Computed values

Crystal & Case & Theory & Remark & Result \\
\hline
substitutional F on the O site in amorphous In-Ga-O (In:Ga = 1:2) & on a threefold O site with Ga neighbors at 1.87, 1.88 and 2.04 Å in the pristine host, Fermi energy at the conduction band edge, with respect to ½F$_{2}$ and ½O$_{2}$ & HSE06 & a learned potential made the glass; not checked against measurements; one site in one model; includes a lasting rearrangement of the glass & E$_{f}$ (q = +1) -0.18 eV \\
amorphous oxide of In and Ga in the atomic ratio 1:1 & O atom (bonded to 2 In and 1 Ga; 2.99 Å from the defect) at an O vacancy (charge 0; the missing O was bonded to 3 Ga; nearest metals Ga at 1.4 Å, Ga at 1.9 Å, Ga at 2.3 Å, In at 3.4 Å and Ga at 3.7 Å) & HSE06 on r2SCAN geometries & such values missed their lab check; a learned potential made the glass & nuclear quadrupole coupling constant C_Q of ¹⁷O 4.89 MHz \\